beta-Si3N4, defect pair of boron replacing silicon and phosphorus replacing silicon, q = +1, S = 1/2, approximately C1 symmetry by PBEsol on HSE06 geometries => combined contribution of all boron atoms to the net spin magnetisation -0.01 electrons, combined contribution of all nitrogen atoms to the net spin magnetisation 1.00 electrons, combined contribution of all phosphorus atoms to the net spin magnetisation 0.00 electrons, combined contribution of all silicon atoms to the net spin magnetisation 0.01 electrons
Si2N2O (space group Cmc21), B on Si's site next to interstitial H, charge +1, spin 1/2, about C1 symmetry by r²SCAN on HSE06 geometries => combined contribution of all boron atoms to the net spin magnetisation -0.01 electrons, combined contribution of all hydrogen atoms to the net spin magnetisation 0.00 electrons, combined contribution of all nitrogen atoms to the net spin magnetisation 0.91 electrons, combined contribution of all oxygen atoms to the net spin magnetisation 0.11 electrons, combined contribution of all silicon atoms to the net spin magnetisation -0.01 electrons
monoclinic HfO2 (space group P21/c), interstitial B, charge -2, spin 1/2, about C1 symmetry by HSE06 (remark: this charge is never the stable one) => combined contribution of all boron atoms to the net spin magnetisation 0.44 electrons, combined contribution of all hafnium atoms to the net spin magnetisation 0.26 electrons, combined contribution of all oxygen atoms to the net spin magnetisation 0.30 electrons
BN (space group F-43m), vacancy of B next to a vacancy of N, charge +1, spin 1/2, about Cs symmetry by r²SCAN on HSE06 geometries => combined contribution of all boron atoms to the net spin magnetisation -0.02 electrons, combined contribution of all nitrogen atoms to the net spin magnetisation 1.02 electrons
4H-SiC, boron replacing carbon, 4H, quasi-cubic C site, q = 0, S = 1/2, approx. C1 symmetry by PBEsol on HSE06 geometries => combined contribution of all boron atoms to the net spin magnetisation 0.24 electrons, combined contribution of all carbon atoms to the net spin magnetisation 0.57 electrons, combined contribution of all silicon atoms to the net spin magnetisation 0.19 electrons
Si, defect pair of boron at a substitutional site and a carbon interstitial defect, q = 0, S = 1/2, approximately C_2v symmetry by HSE06 => combined contribution of all boron atoms to the net spin magnetisation 0.00 electrons, combined contribution of all carbon atoms to the net spin magnetisation 0.56 electrons, combined contribution of all silicon atoms to the net spin magnetisation 0.44 electrons
alpha-quartz SiO2, defect pair of boron replacing silicon and nitrogen replacing oxygen, q = -1, S = 1/2, approximately C1 symmetry by PBEsol on HSE06 geometries => combined contribution of all boron atoms to the net spin magnetisation 0.00 electrons, combined contribution of all nitrogen atoms to the net spin magnetisation 0.82 electrons, combined contribution of all oxygen atoms to the net spin magnetisation 0.16 electrons, combined contribution of all silicon atoms to the net spin magnetisation 0.03 electrons
GaN, defect pair of boron replacing gallium and a nitrogen interstitial, defect charge +1, total spin 1, approximate point group Cs by PBEsol on HSE06 geometries => combined contribution of all boron atoms to the net spin magnetisation 0.06 electrons, combined contribution of all gallium atoms to the net spin magnetisation 0.16 electrons, combined contribution of all nitrogen atoms to the net spin magnetisation 1.78 electrons